{"compound": "CoNiSe2", "space_group": "No. 166", "method": "DFT-LDA", "mean density of states in a window of roughly ±0.2 eV centred on E_F [states/eV per atom]": 1.013, "mean carrier speed at the Fermi energy [10⁵ m/s]": 1.794, "spin polarization ratio near the Fermi energy [%]": -53.05, "largest atomic spin magnetic moment [μB]": 0.473}
{"compound": "In6Ir", "space_group": "No. 123", "method": "WC", "remark": "doubtful", "mean density of states in a window of roughly ±0.2 eV centred on E_F [states/eV per atom]": 0.499}
{"compound": "Ag2AlIn5", "space_group": "No. 139", "method": "r²SCAN", "mean density of states in a window of roughly ±0.2 eV centred on E_F [states/eV per atom]": 0.440}
{"compound": "IrRu7", "space_group": "No. 35", "method": "LAK", "mean density of states in a window of roughly ±0.2 eV centred on E_F [states/eV per atom]": 0.750}